Relaxed structures from a DFT study of Co on Al's site at the threading screw (c-type) dislocation in AlN (P63mc)

They can include metastable forms and reference structures, such as a clean host or a free molecule. Learned potentials proposed many of the starting structures, and made any amorphous part.

The defect in the dipole's cell (Al335CoN336, charge -2), relaxed in r2SCAN:
672
Lattice="17.0646 -18.8737 2.4891 20.2065 18.8737 -2.4891 0 0 9.9566" pbc="T T T"
N 26.644 11.679 -1.417
N 17.376 11.684 -1.33
N 15.833 14.362 -1.322
N 20.459 11.696 -1.204
N 23.554 11.692 -1.234
N 18.91 14.412 -1.105
N 22.008 14.404 -1.052
Al 14.234 9.899 -1.015
Al 26.673 9.872 -0.874
Al 15.804 7.23 -0.816
Al 17.35 9.898 -0.762
Al 15.79 12.575 -0.829
N 20.461 17.115 -0.808
Al 25.127 7.176 -0.745
Al 20.453 9.893 -0.651
Al 23.564 9.884 -0.689
Al 25.118 12.575 -0.675
Al 18.903 7.197 -0.641
Al 22.013 7.19 -0.616
Al 18.893 12.597 -0.625
Al 22.005 12.586 -0.575
Al 17.352 4.509 -0.547
Al 20.46 4.5 -0.458
Al 23.583 4.489 -0.514
Al 17.325 15.3 -0.532
Al 20.445 15.285 -0.398
Al 18.91 1.813 -0.22
Al 22.028 1.807 -0.212
N 31.182 1.905 -0.095
N 4.911 4.507 -0.107
Al 23.529 -0.877 0.132
Al 1.788 0.887 0.08
Al 4.89 0.884 0.088
Al 35.934 0.886 0.112
N 7.977 4.614 0.101
Al 14.122 -0.919 0.208
Al 32.709 0.912 0.209
N 9.331 2.075 0.176
N 32.828 4.528 0.177
Al 26.589 -0.91 0.312
Al 7.935 0.93 0.254
N 9.596 7.203 0.41
Al 15.772 -3.577 0.501
Al 25.111 -3.579 0.544
Al 6.449 3.597 0.483
N 11.069 -4.5 0.604
N 11.157 4.502 0.597
N 11.154 9.882 0.554
N 29.815 -4.516 0.673
Al 11.061 1.502 0.677
N 29.696 4.501 0.654
Al 12.668 -3.528 0.829
Co 29.707 -1.431 0.812
Al 7.976 6.35 0.814
N 12.71 7.202 0.769
Al 26.617 -6.328 0.906
Al 31.302 3.526 0.857
Al 9.445 3.773 0.888
N 28.186 7.191 0.873
N 14.262 9.893 0.886
Al 28.143 -3.695 0.969
N 12.871 1.963 1.048
N 26.634 9.876 1.026
N 7.978 -4.488 1.058
N 26.628 4.473 1.121
N 14.282 4.555 1.107
N 15.819 7.211 1.085
N 17.366 9.899 1.138
N 15.817 12.591 1.067
Al 11.131 -6.287 1.18
N 31.602 -1.843 1.165
N 9.56 -1.741 1.225
Al 11.118 6.307 1.175
N 25.088 7.182 1.152
N 23.546 9.894 1.212
N 25.093 12.595 1.228
Al 9.572 -8.997 1.316
Al 29.75 -6.282 1.278
N 4.902 -4.477 1.347
N 28.187 1.709 1.349
Al 29.776 6.265 1.264
N 18.904 7.185 1.26
N 21.998 7.185 1.285
Al 12.674 9.003 1.326
N 20.454 9.897 1.25
N 18.909 12.61 1.275
N 22.001 12.603 1.326
N 17.347 4.476 1.353
N 20.445 4.475 1.444
N 23.545 4.475 1.388
N 17.358 15.321 1.363
Al 9.564 -3.622 1.515
N 6.429 -1.775 1.529
Al 28.222 8.972 1.464
Al 14.226 11.694 1.476
N 20.454 15.308 1.502
Al 8.016 -6.305 1.552
Al 31.301 -3.577 1.637
N 34.439 -1.724 1.608
N 15.769 1.752 1.59
N 25.067 1.768 1.575
Al 28.213 3.573 1.584
Al 12.704 3.684 1.567
Al 14.238 6.349 1.584
Al 26.669 6.276 1.635
Al 15.789 9.012 1.627
N 3.352 -1.768 1.665
N 18.881 1.771 1.681
N 21.988 1.771 1.69
Al 25.108 8.974 1.719
Al 26.652 11.646 1.666
Al 17.338 11.696 1.748
Al 15.768 14.389 1.726
Al 17.337 6.302 1.821
Al 18.894 8.994 1.804
Al 22.002 8.989 1.837
Al 23.553 11.681 1.843
Al 6.466 -3.611 1.917
Al 15.775 3.611 1.925
Al 20.449 6.294 1.919
Al 23.559 6.289 1.865
Al 20.443 11.692 1.871
N 17.302 -0.927 2.002
N 20.423 -0.921 1.995
N 23.531 -0.928 2.037
N 1.796 0.93 1.981
N 4.898 0.931 1.994
N 35.947 0.946 2.009
Al 25.118 3.597 1.966
Al 18.876 14.395 1.968
Al 21.996 14.382 2.024
Al 3.353 -3.599 2.073
N 14.096 -0.973 2.129
Al 29.365 0.417 2.1
N 7.941 0.941 2.118
N 32.742 1.025 2.13
Al 18.889 3.604 2.085
Al 22.003 3.6 2.098
Al 7.879 -0.886 2.227
N 26.612 -0.947 2.195
Al 32.818 -0.885 2.244
Al 10.67 -0.721 2.203
Al 14.138 0.95 2.196
N 18.865 -14.373 2.325
N 18.871 -3.608 2.27
N 21.984 -3.611 2.292
Al 4.888 -0.91 2.335
Al 17.321 0.914 2.347
Al 26.554 0.884 2.268
Al 20.434 17.075 2.268
N 15.742 -14.369 2.405
N 20.427 -6.293 2.449
N 15.753 -3.614 2.397
N 25.098 -3.624 2.449
Al 1.795 -0.905 2.369
Al 35.96 -0.896 2.36
Al 20.439 0.913 2.381
Al 23.543 0.911 2.376
N 10.965 0.995 2.432
N 6.47 3.621 2.389
N 17.313 -11.684 2.509
N 20.424 -11.678 2.486
N 18.872 -8.987 2.523
N 17.318 -6.296 2.498
N 23.519 -11.65 2.611
N 15.766 -8.997 2.631
N 21.978 -8.978 2.561
N 23.541 -6.303 2.55
N 14.2 -11.668 2.681
N 25.094 -9.005 2.745
N 14.208 -6.335 2.694
N 12.639 -3.679 2.734
Al 15.745 -1.764 2.737
Al 18.875 -1.777 2.676
Al 21.987 -1.779 2.697
Al 3.345 1.783 2.67
Al 34.374 1.787 2.749
N 9.551 3.696 2.748
N 8.022 6.325 2.714
N 26.64 -6.349 2.803
N 28.179 -3.756 2.837
Al 25.09 -1.781 2.826
N 29.789 -1.231 2.802
Al 6.429 1.786 2.776
N 31.272 3.689 2.76
Al 17.306 -15.295 2.861
Al 20.413 -15.295 2.851
N 12.641 -8.988 2.882
Al 20.433 -4.473 2.925
Al 14.193 -15.299 3.008
Al 18.871 -12.597 3.029
N 11.073 -11.674 2.982
Al 17.331 -4.475 2.975
Al 23.537 -4.478 3.015
Al 4.902 4.486 2.968
Al 15.767 -12.598 3.123
Al 21.966 -12.587 3.083
Al 17.331 -9.898 3.143
Al 20.425 -9.885 3.112
Al 18.882 -7.181 3.077
Al 21.977 -7.173 3.109
N 11.084 -6.3 3.081
Al 9.491 1.851 3.051
N 11.159 6.278 3.076
Al 23.511 -9.871 3.232
N 9.533 -8.988 3.214
Al 15.791 -7.203 3.196
N 29.782 -6.304 3.18
Al 14.244 -4.536 3.181
Al 28.186 -1.924 3.184
Al 7.974 4.524 3.232
Al 32.874 4.524 3.223
N 29.734 6.307 3.165
N 12.71 8.974 3.227
Al 14.228 -9.891 3.32
Al 25.068 -7.202 3.292
Al 26.601 -4.538 3.302
Al 12.729 -1.956 3.321
Al 31.309 1.93 3.288
Al 12.666 -12.588 3.36
N 9.424 -3.725 3.385
N 28.079 3.722 3.446
N 28.191 8.99 3.364
N 14.266 11.678 3.375
Al 26.633 -9.875 3.484
Al 12.679 -7.203 3.477
N 7.956 -6.33 3.453
N 31.327 -3.584 3.531
N 12.673 3.527 3.465
N 14.251 6.276 3.479
N 26.611 6.322 3.539
Al 9.565 7.197 3.481
N 15.811 8.981 3.526
Al 11.12 -9.902 3.616
Al 28.188 -7.186 3.595
N 25.082 8.992 3.62
Al 11.125 9.897 3.635
N 17.367 11.686 3.646
N 26.635 11.67 3.567
N 15.835 14.389 3.613
Al 11.102 -4.514 3.67
N 29.599 1.267 3.726
Al 11.074 4.501 3.693
Al 29.745 4.506 3.725
N 17.35 6.273 3.72
N 18.906 8.981 3.704
N 21.997 8.987 3.739
N 23.549 11.699 3.744
Al 9.566 -7.213 3.837
Al 29.721 -4.506 3.772
N 6.428 -3.577 3.827
N 10.963 -1.375 3.801
N 15.788 3.567 3.816
N 20.445 6.278 3.819
N 23.534 6.282 3.767
N 20.456 11.695 3.773
N 25.07 3.583 3.875
Al 12.665 7.199 3.858
Al 28.218 7.193 3.944
N 18.909 14.404 3.871
N 22.009 14.406 3.927
N 3.341 -3.571 3.974
N 18.887 3.578 3.983
N 21.981 3.578 3.997
Al 14.228 9.897 3.965
N 7.903 -0.87 4.074
N 32.814 -0.826 4.141
N 14.131 0.87 4.112
N 26.522 0.87 4.115
Al 26.663 9.871 4.109
Al 15.785 12.593 4.135
Al 7.965 -4.597 4.173
Al 9.286 -2.057 4.209
Al 31.086 -1.752 4.174
N 4.88 -0.876 4.235
N 17.311 0.881 4.24
Al 27.966 2.001 4.183
Al 14.202 4.496 4.16
Al 26.625 4.569 4.244
Al 15.779 7.201 4.162
Al 25.099 7.208 4.236
Al 17.339 9.894 4.213
N 20.465 17.11 4.168
N 1.795 -0.875 4.268
N 35.961 -0.865 4.254
N 20.425 0.885 4.279
N 23.512 0.884 4.275
Al 12.477 1.777 4.277
Al 18.888 7.195 4.335
Al 20.446 9.893 4.327
Al 23.554 9.894 4.291
Al 25.116 12.58 4.304
Al 4.897 -4.504 4.425
Al 17.319 4.5 4.428
Al 21.998 7.195 4.363
Al 18.892 12.591 4.353
Al 22.002 12.589 4.404
Al 20.439 4.501 4.52
Al 23.548 4.501 4.465
Al 17.331 15.279 4.454
N 15.807 -1.82 4.633
N 18.891 -1.807 4.575
N 21.995 -1.809 4.596
Al 34.347 -1.785 4.642
N 3.38 1.812 4.571
Al 15.715 1.808 4.61
N 34.457 1.845 4.641
Al 20.447 15.281 4.58
Al 3.34 -1.806 4.75
Al 6.428 -1.809 4.665
N 25.107 -1.82 4.722
N 6.516 1.809 4.678
Al 25.08 1.81 4.712
N 17.311 -15.253 4.761
N 20.424 -15.26 4.752
N 20.441 -4.496 4.826
Al 18.868 1.812 4.751
Al 21.983 1.811 4.774
N 14.192 -15.235 4.904
N 18.876 -12.575 4.929
N 17.333 -4.503 4.875
N 23.557 -4.505 4.919
N 9.697 1.856 4.909
N 4.937 4.499 4.871
N 15.761 -12.567 5.022
N 21.983 -12.571 4.984
N 17.329 -9.892 5.043
N 20.434 -9.882 5.013
N 18.884 -7.192 4.978
N 21.992 -7.188 5.01
N 28.214 -1.91 5.045
N 23.538 -9.88 5.131
N 15.789 -7.223 5.095
N 14.268 -4.61 5.078
Al 17.352 -0.878 5.074
Al 20.447 -0.88 5.072
Al 23.553 -0.879 5.114
Al 1.813 0.888 5.059
Al 4.93 0.882 5.078
Al 35.985 0.893 5.08
N 31.541 2.079 5.117
N 8.057 4.515 5.123
N 32.906 4.619 5.118
Al 17.3 -17.086 5.164
N 14.21 -9.874 5.219
N 25.099 -7.215 5.19
N 26.655 -4.551 5.194
N 12.915 -2.07 5.155
Al 14.309 -0.923 5.234
Al 26.706 -0.925 5.248
Al 8.125 0.924 5.183
Al 32.94 0.929 5.215
N 12.649 -12.534 5.252
Al 18.894 -3.574 5.349
Al 18.867 -14.394 5.403
N 26.666 -9.891 5.384
N 12.65 -7.202 5.38
Al 21.998 -3.575 5.37
N 9.61 7.194 5.379
Al 15.761 -14.392 5.484
N 11.091 -9.883 5.517
N 28.231 -7.207 5.495
Al 20.438 -6.273 5.528
Al 15.796 -3.593 5.463
Al 25.103 -3.578 5.537
Al 6.475 3.581 5.478
N 11.158 9.884 5.534
Al 17.328 -11.696 5.587
Al 20.423 -11.686 5.564
Al 18.883 -8.984 5.6
Al 21.977 -8.973 5.642
Al 17.343 -6.284 5.572
Al 23.54 -6.275 5.631
N 11.09 -4.5 5.569
Al 29.846 1.405 5.6
N 11.18 4.502 5.587
N 29.73 4.52 5.619
Al 23.511 -11.67 5.699
Al 15.795 -9.003 5.711
N 9.538 -7.199 5.738
N 29.8 -4.51 5.666
Al 11.184 -1.496 5.653
Al 14.229 -11.679 5.753
Al 25.079 -8.988 5.825
Al 14.269 -6.347 5.787
Al 9.58 3.53 5.809
Al 8.018 6.297 5.785
N 12.707 7.193 5.755
N 28.188 7.209 5.846
Al 26.634 -6.299 5.88
Al 12.8 -3.768 5.864
Al 28.18 -3.559 5.894
Al 31.428 3.747 5.88
N 14.263 9.888 5.863
Al 12.677 -8.997 5.96
N 9.376 -1.959 6.021
N 28.043 1.935 6.008
N 14.27 4.49 6.043
N 26.645 9.9 6.008
N 15.843 12.564 6.036
Al 11.121 -11.685 6.066
Al 11.13 -6.303 6.145
N 7.966 -4.551 6.078
N 26.623 4.54 6.147
N 15.812 7.193 6.057
N 25.086 7.206 6.137
N 17.369 9.885 6.113
N 31.32 -1.733 6.171
N 12.689 1.744 6.21
Al 11.116 6.29 6.165
Al 29.778 6.289 6.237
N 18.905 7.183 6.237
N 20.457 9.896 6.229
N 23.548 9.903 6.192
N 25.105 12.608 6.204
Al 9.573 -8.997 6.291
Al 29.739 -6.271 6.271
N 4.9 -4.47 6.325
N 17.347 4.481 6.332
N 21.999 7.187 6.264
Al 12.677 8.997 6.305
N 18.919 12.603 6.254
N 22.009 12.605 6.305
N 20.449 4.476 6.422
N 23.547 4.476 6.366
Al 28.229 8.988 6.443
Al 14.235 11.692 6.447
N 17.385 15.311 6.36
Al 9.543 -3.68 6.54
Al 31.305 -3.582 6.543
N 34.444 -1.768 6.543
N 15.819 1.78 6.514
Al 12.684 3.627 6.5
Al 14.233 6.308 6.538
N 20.471 15.308 6.479
Al 8.01 -6.343 6.554
N 6.477 -1.746 6.562
N 25.121 1.757 6.608
Al 28.21 3.628 6.579
Al 26.668 6.322 6.638
Al 15.787 9.001 6.6
Al 26.675 11.682 6.644
N 3.366 -1.764 6.651
N 18.898 1.775 6.653
N 22.003 1.773 6.675
Al 25.113 8.995 6.702
Al 17.352 11.676 6.727
Al 15.822 14.331 6.734
Al 17.339 6.302 6.799
Al 23.563 6.292 6.844
Al 18.899 8.989 6.782
Al 22.006 8.991 6.816
Al 23.564 11.69 6.821
Al 6.472 -3.605 6.896
Al 15.782 3.616 6.902
Al 25.127 3.602 6.948
Al 20.452 6.295 6.898
Al 20.452 11.69 6.851
N 17.345 -0.925 6.98
N 20.445 -0.92 6.973
N 23.554 -0.926 7.01
N 1.822 0.929 6.959
N 4.943 0.933 6.973
N 35.993 0.939 6.984
Al 18.901 14.388 6.952
Al 22.011 14.384 7.003
N 17.334 -17.053 7.063
Al 3.357 -3.597 7.056
N 14.303 -0.937 7.1
N 8.149 0.977 7.103
N 32.954 0.955 7.079
Al 18.895 3.606 7.06
Al 22.01 3.601 7.08
Al 8.107 -0.945 7.17
N 26.718 -0.946 7.158
Al 32.933 -0.887 7.198
Al 30.135 -0.8 7.165
Al 11.579 0.722 7.186
Al 14.37 0.89 7.211
Al 26.78 0.951 7.222
Al 20.457 17.077 7.247
N 18.882 -14.372 7.303
N 18.885 -3.608 7.25
N 21.996 -3.61 7.271
Al 1.805 -0.906 7.347
Al 4.925 -0.908 7.318
Al 35.967 -0.903 7.329
Al 17.36 0.916 7.321
N 15.769 -14.357 7.384
N 20.436 -6.295 7.428
N 15.775 -3.617 7.37
N 25.113 -3.614 7.436
N 11.277 -0.994 7.413
Al 20.458 0.914 7.359
Al 23.58 0.912 7.351
N 29.963 0.939 7.355
N 6.492 3.618 7.373
N 17.326 -11.679 7.487
N 20.437 -11.681 7.465
N 18.88 -8.987 7.501
N 21.989 -8.986 7.541
N 17.328 -6.298 7.474
N 23.549 -6.3 7.531
N 23.545 -11.679 7.595
N 15.775 -8.987 7.611
Al 3.37 1.783 7.645
N 14.222 -11.639 7.654
N 25.102 -9.007 7.722
N 14.224 -6.321 7.687
N 12.695 -3.693 7.724
Al 18.9 -1.777 7.659
Al 22.006 -1.777 7.674
Al 6.5 1.769 7.712
N 9.608 3.681 7.715
N 31.338 3.696 7.732
N 8.035 6.336 7.677
Al 17.325 -15.292 7.841
Al 20.431 -15.295 7.83
N 26.654 -6.347 7.771
N 28.21 -3.709 7.782
Al 15.816 -1.781 7.758
Al 25.129 -1.754 7.774
Al 34.44 1.782 7.768
N 12.646 -8.977 7.86
Al 20.444 -4.475 7.904
Al 4.913 4.479 7.95
Al 14.224 -15.281 7.977
Al 18.88 -12.596 8.008
N 11.088 -11.657 7.969
N 11.089 -6.274 8.047
Al 17.345 -4.481 7.95
Al 23.55 -4.472 8
Al 12.756 -1.847 8.029
Al 31.383 1.829 8.008
Al 15.779 -12.587 8.098
Al 21.979 -12.595 8.065
Al 17.338 -9.894 8.123
Al 20.432 -9.888 8.091
Al 18.889 -7.183 8.056
Al 21.986 -7.177 8.088
N 11.163 6.3 8.067
N 29.739 6.27 8.137
Al 23.525 -9.887 8.209
N 9.538 -8.967 8.193
Al 15.802 -7.197 8.183
N 29.786 -6.29 8.169
Al 14.273 -4.52 8.209
Al 8.002 4.538 8.161
Al 32.902 4.51 8.241
N 12.715 8.985 8.204
Al 12.703 -12.536 8.347
Al 14.238 -9.873 8.3
Al 25.079 -7.201 8.266
Al 26.63 -4.537 8.255
Al 9.519 1.959 8.3
N 28.197 8.975 8.343
N 14.276 11.672 8.347
N 7.997 -6.271 8.45
N 31.453 -3.672 8.429
N 9.575 -3.523 8.438
Al 28.131 -1.97 8.369
N 12.824 3.727 8.369
N 14.293 6.331 8.439
Al 26.638 -9.883 8.461
Al 12.683 -7.191 8.451
N 28.228 3.472 8.488
N 26.654 6.262 8.533
Al 9.567 7.202 8.464
N 15.824 8.997 8.501
Al 11.124 -9.885 8.598
Al 28.195 -7.181 8.579
N 25.098 8.976 8.6
Al 11.126 9.893 8.611
Al 11.173 -4.496 8.667
Al 29.779 -4.464 8.734
Al 11.146 4.516 8.654
Al 29.813 4.457 8.715
N 17.364 6.282 8.702
N 23.55 6.272 8.743
N 18.914 8.981 8.684
N 22.004 8.983 8.717
Al 9.583 -7.192 8.828
N 6.459 -3.561 8.788
N 29.846 -1.42 8.772
N 11.285 1.376 8.784
N 15.821 3.58 8.812
N 25.104 3.566 8.838
N 20.457 6.277 8.798
Al 12.682 7.213 8.825
Al 28.237 7.173 8.933
N 3.36 -3.57 8.954
N 18.91 3.578 8.96
N 22.006 3.577 8.978
Al 8.045 -4.489 9.132
N 8.115 -0.865 9.085
N 32.941 -0.84 9.052
N 14.346 0.873 9.058
N 26.759 0.879 9.144
Al 9.772 -1.77 9.247
N 1.817 -0.875 9.245
N 4.934 -0.875 9.21
N 35.99 -0.866 9.226
N 17.37 0.882 9.221
N 23.574 0.881 9.244
Al 12.962 2.059 9.192
Al 26.716 4.452 9.192
Al 14.283 4.6 9.159
Al 31.492 -1.96 9.304
N 20.459 0.885 9.258
Al 4.927 -4.492 9.4
Al 28.457 1.682 9.393
N 3.348 1.812 9.544
Al 6.531 -1.802 9.582
N 18.867 -1.805 9.559
N 21.978 -1.808 9.573
N 6.436 1.825 9.607
Al 25.188 1.796 9.628
N 17.325 -15.255 9.741
N 20.437 -15.26 9.729
Al 3.374 -1.803 9.72
N 15.731 -1.805 9.66
N 25.058 -1.813 9.669
Al 34.407 -1.78 9.664
Al 15.821 1.815 9.65
N 34.358 1.813 9.67
N 20.432 -4.494 9.805
N 14.216 -15.244 9.882
N 18.878 -12.573 9.908
N 17.31 -4.495 9.853
N 23.552 -4.503 9.9
N 12.552 -1.854 9.887
N 15.766 -12.563 9.999
N 21.988 -12.576 9.964
N 17.323 -9.882 10.023
N 20.432 -9.882 9.992
N 18.875 -7.187 9.957
N 21.987 -7.187 9.987
Al 17.324 -17.089 10.146
N 23.535 -9.883 10.106
N 15.765 -7.193 10.08
N 26.633 -4.608 10.149
N 14.191 -4.513 10.1
Al 17.317 -0.876 10.063
Al 20.433 -0.88 10.051
N 12.664 -12.544 10.245
N 14.208 -9.869 10.2
N 25.089 -7.229 10.164
N 27.915 -2.064 10.171
N 12.636 -7.194 10.349
Al 18.881 -3.573 10.327
Al 21.992 -3.574 10.348
Al 18.876 -14.393 10.381
N 26.665 -9.89 10.362
Al 15.773 -14.389 10.46
Al 20.426 -11.687 10.542
N 11.09 -9.888 10.496
N 28.228 -7.212 10.48
Al 20.432 -6.271 10.505
Al 17.329 -11.69 10.565
Al 18.88 -8.98 10.579
Al 21.975 -8.973 10.617
Al 17.332 -6.275 10.555
Al 23.537 -6.276 10.605
Al 14.235 -11.675 10.74
Al 23.516 -11.672 10.668
Al 15.785 -8.986 10.691
N 9.541 -7.194 10.725
Al 25.073 -8.995 10.802
Al 14.228 -6.294 10.759
Al 12.674 -8.99 10.938
Al 11.121 -11.696 11.04
N 17.298 -17.059 12.047
